Calculated properties

Q: What does RPBE//rev-vdW-DF2 give for Ru(PhEt)(chd) adsorbed on Ru(10-15) precovered with 5.9 NH per nm² (1.69 nm² cell, PhEt: ethylbenzene, chd: 1,3-cyclohexadiene) (remark: the same calculation in rev-vdW-DF2 missed its lab check on clean surfaces; a bond is so stretched that an adsorbate may be little more than its pieces; the layer rearranges into a higher form than its reference, and a lower one may exist; an adsorbate's ring lies on the surface, and has nearly left its metal; it may split as it lands; an adsorbed state may be short-lived; the search may have missed a lower arrangement of the layer)?
A: The adsorption energy penalty vs. the clean surface (positive = weaker binding) is 3.09 eV.

Q: What does optB88-vdW//rev-vdW-DF2 give for RhH(CO)₄ on CO-precovered Rh(111) (6.0 CO/nm²) (slab area 1.01 × 10⁻¹⁴ cm² per cell) (remark: the same calculation in rev-vdW-DF2 missed its lab check on clean surfaces; a ligand is bound by another atom than usual; an adsorbed state may be short-lived; it may split as it lands; a bond is so stretched that an adsorbate may be little more than its pieces; it binds differently on the clean surface)?
A: The adsorption energy penalty vs. the clean surface (positive = weaker binding) is 0.38 eV.

Task: estimate the r²SCAN+rVV10//rev-vdW-DF2 result for CH₃CH(CH₃)OH on CO-precovered Mo(110) (10.7 CO/nm²) (slab area 1.12 × 10⁻¹⁴ cm² per cell) (remark: the same calculation in rev-vdW-DF2 missed its lab check on clean surfaces; it binds differently on the clean surface).
Answer: adsorption energy penalty vs. the clean surface (positive = weaker binding) 0.93 eV

Q: What does rev-vdW-DF2 give for MoCl₄ adsorbed on the CH₃-precovered Si-terminated Mo₃Si(110) surface (7.4 CH₃/nm²) (slab area 1.35 × 10⁻¹⁴ cm² per cell) (remark: this method missed its lab check on clean surfaces; it may split as it lands; the layer has a lower arrangement that the search missed; it binds differently on the clean surface)?
A: The adsorption energy penalty vs. the clean surface (positive = weaker binding) is 2.93 eV.